DFT results

LiLaSn in F-43m was studied in r²SCAN, where its net spin moment equals 0.00 μB per atom.
Within Boltzmann transport at a constant relaxation time (r2SCAN's bands fitted to HSE06's, with spin-orbit coupling), LuCuTe2 in Pnma (temperature: 600, bands: hse06, doping: 20) is found to have a Seebeck coefficient at 600 K and a hole concentration of 10²⁰ cm⁻³ in the constant relaxation time approximation of 124 uV/K, an inertial (conductivity) effective mass at 600 K with 10²⁰ holes/cm³ of 0.43 m_e, a complexity factor (p-type, 10²⁰ carriers/cm³, 600 K) of 1.3, a peak thermoelectric power factor (PF) for holes at 600 K with a constant relaxation time of 10 fs of 10.3 μW/(cm K²), a best-axis power factor S²σ at optimal hole doping at 600 K for a relaxation time of 10 fs of 12.6 μW/(cm K²) and a p-type power factor anisotropy at 600 K (best-axis peak over worst-axis value at the same doping) of 2.1.
Within HSE, Mg4SbBr5 in C2/m, #12 is found to have a theoretical band-gap energy of 0.96 eV.
KY(CO3)2 in P312, #149 was studied in HSE, where its theoretical band-gap energy equals 5.99 eV.
Ca2Pt4Zn3Al3 in P6/mmm was studied in r2SCAN+rVV10, where its net spin moment equals 0.00 μB per atom.
Within r²SCAN, Mg6Ga2Sn in P-62m is found to have a net spin moment of 0.00 μB per atom.
Within r²SCAN, BaSiB2O6 in P1, #1 is found to have a theoretical band-gap energy of 6.50 eV.
Within r²SCAN, Cu3S2 in P63/mmc is found to have a calculated density of 5.34 g cm⁻³, an atomisation energy per atom of 3.75 eV per atom and a DOS at the Fermi level of 0.511 per eV per atom.
Within r²SCAN, CaGeP2S6 in Pc, #7 is found to have an atomic volume of 22.4 Å^3/atom.
Within r²SCAN, K2Sn2BiAs in P21 is found to have an atomic volume of 35.7 Å^3/atom.
Within GGA-PBEsol, Li3Ge in Fm-3m, #225 is found to have an electron-phonon-coupling-weighted log-average phonon energy of 18.0 meV, an intrinsic London penetration depth of 40 nm, a ξ0 (clean limit) of 1073 nm and a product λ⟨ω²⟩ of EPC constant and mean square phonon frequency of 336 meV².
Within r2SCAN+rVV10, RbCl5 in Fmm2, #42 is found to have a net spin moment of 0.00 μB per atom.
NaAs4O6Br in C2/m, #12 was studied in r2SCAN+rVV10 (remark: without LO-TO splitting), where its highest Γ-point phonon frequency equals 807 cm⁻¹.
Within HSE, ZnAl2Te4 in I-4, #82 is found to have a theoretical Eg^dir of 2.53 eV and a theoretical band gap in the presence of spin-orbit coupling of 2.23 eV.
Within HSE, hexagonal HgO in P3121 is found to have a theoretical Eg^dir of 2.61 eV.
BaGe2P2 in P4_2mc, #105 was studied in r²SCAN, where its max. principal κL (300 K, BTE, r2SCAN) equals 2.21 W/m-K, its Λ at κ_cum/κL = 0.5 (r2SCAN phonon BTE, 300 K) equals 67.2 nm, its isotropic average of the lattice thermal conductivity tensor at 300 K without isotopic disorder (phonon Boltzmann equation, r2SCAN meta-GGA) equals 2.23 W/m-K and its relative weight of four-phonon processes in the scattering of heat-conducting phonons at 300 K (r2SCAN Boltzmann transport) equals 9 %.